compound	method	remark	conduction band offset ΔEc (positive if lower in MgGeAs2) [eV]
silver aluminum selenide (101) (I-42d)/magnesium germanium arsenide (101) (I-42d), lattice match 2	r2SCAN+rVV10	this method missed its lab check	-0.06